{"formula": "LiCuHBr", "sg": "R3m", "xc": "DFT-PBE", "lattice constant a [Å]": 3.773, "lattice constant c [Å]": 16.80, "density [g/cm³]": 3.640, "mean distance to the nearest neighbour [Å]": 1.957, "shortest distance between two atoms [Å]": 1.556}